DFT results

formula	symmetry	method	result
RhRu₈	#139	DFT (r2SCAN)	mass per unit volume 12.40 g/cm³; formation energy with respect to competing phases 101 meV atom⁻¹; cohesive energy Ec 6.10 eV per atom; electronic DOS g(EF) 1.11 per eV per atom
YHfF7	P21	a fit to the RPA's screening (on r2SCAN's bands)	range-separation parameter μ 1.39 Å⁻¹
Pt₆SrAs₂	#205	DFT (r2SCAN)	average volume per atom 18 Å^3/atom
EuRuB4	Pbam	DFT (r2SCAN)	mass per unit volume 7.85 g/cm³; formation energy with respect to competing phases 33 meV atom⁻¹; cohesive energy Ec 6.02 eV per atom; electronic DOS g(EF) 0.43 per eV per atom